Within r²SCAN, titanium vanadium chromium carbide (TiV2CrC4) [R3m] (lattice fixed to that of ZrV2CrC4) is found to have a density of states within about 0.2 eV of the Fermi level of 0.404 states/eV per atom, a spin polarisation near the Fermi level of 15.36 % and a largest spin moment on one atom of 2.367 μB.
Hg3Zn5S6Se2 [P3m1] was studied in Stillinger-Weber (force field), where its lowest optical phonon at the zone centre (negative if imaginary) equals 24.43 cm⁻¹.
tantalum zirconium carbide (TaZr2C2) [P6_3/mmc] was studied in PET-OMat-S (machine-learned potential), where its energy of formation equals -0.7 eV per atom.
HfSn2SiO8 [Pmm2] was studied in PBEsol, where its volume equals 11 Å³ per atom.
InAlPSb [Pmmm] (lattice fixed to that of InGaPSb) was studied in PBEsol (remark: doubtful), where its mean Fermi velocity equals 8.611 10⁵ m/s.
Within PET-OMat-S (machine-learned potential), FePt3Pd3 [Cm] is found to have a shear modulus (Hill average) of 69.68 GPa, a Young's modulus (Hill average) of 183.6 GPa, a Poisson's ratio (Hill average) of 0.317, a longitudinal speed of sound in a polycrystal of 4.099 km/s, a transverse speed of sound in a polycrystal of 2.122 km/s and an elastic Debye temperature of 288.5 K.
As2S3 [P-1] (uniaxial [010] strain of +0.5%) was studied in GLLB-SC, where its calculated smallest direct gap equals 3.444 eV. As measured, unstrained As2S3 (phase not stated) has a smallest direct gap of 2.8 eV (single crystal, absorption).
Within MS2, V7Mo2 intermetallic [C2/m] (pressurized to 6 GPa) is found to have a density of states within about 0.2 eV of the Fermi level of 1.342 states/eV per atom.
Zr3Co4Ge2Si2 [Immm] was studied in r²SCAN, where its energy of formation equals -0.7 eV per atom.
In3GaNAs3 [R3m] was studied in PET-MAD-S 1.6 (machine-learned potential), where its volume equals 24 Å³ per atom.
Zr2TaMn3 intermetallic [P4/mmm] (uniaxial [001] strain of +1.6%) was studied in PBEsol (remark: doubtful), where its net moment equals 0.2 μB per atom.
Within LDA, rubidium copper fluoride (RbCuF6) [R-3] (lattice fixed to that of CsCuF6) is found to have a calculated band gap of 0.6 eV.
Mg2LuSbO6 [R3] (on the lattice of Mg2ScSbO6) was studied in PBEsol, where its elastic constant C13 equals 117.8 GPa, its elastic constant C33 equals 260.7 GPa, its elastic constant C44 equals 97.64 GPa, its Poisson's ratio (Hill average) equals 0.290, its longitudinal speed of sound in a polycrystal equals 6.693 km/s and its transverse speed of sound in a polycrystal equals 3.637 km/s.
Within PBEsol, Ag2HgSnS2Se2 [Fmm2] is found to have a reflectance at 589 nm of 27.28 %, a refractive index at 589 nm of 2.783, a refractive index at 193 nm of 1.975 and an extinction coefficient at 193 nm of 1.860.
Within r2SCAN+rVV10, palladium silver bromide (PdAgBr6) [C2/m] is found to have a density of states within about 0.2 eV of the Fermi level of 0.345 states/eV per atom.
Within HSE06, Ti4CdSiC2 [P-6m2] is found to have an energy of formation of -0.8 eV per atom.